First-principles data

- LaRuSi₂ (space group Cmcm, orthorhombic): r2SCAN ρ_calc 6.33 g/cm3, E_coh 5.64 eV per atom, total density of states (TDOS) at EF 0.679 per eV per atom
- CaSiF₆ (space group Fm3̄m, cubic): r2SCAN ρ_calc 2.48 g/cm3, decomposition energy ΔEd (compound minus competing phases) -60 meV atom⁻¹, E_coh 5.27 eV per atom [experiment: CaSiF6 (phase not stated): density 2.66 g/cm³ (291 K)]
- P2O5 (space group Fdd2): r2SCAN ρ_calc 2.66 g/cm3, decomposition energy ΔEd (compound minus competing phases) 7 meV atom⁻¹, E_coh 5.11 eV per atom [experiment: density 2.72 g/cm³ (O-form, orthorhombic); P2O5 (hexagonal, R3c): cohesive energy 4.9512 eV per atom (0 K)]
- K₂TeSe₂ (space group Cmc2₁, orthorhombic): r2SCAN ρ_calc 3.72 g/cm3, decomposition energy ΔEd (compound minus competing phases) -35 meV atom⁻¹, E_coh 2.78 eV per atom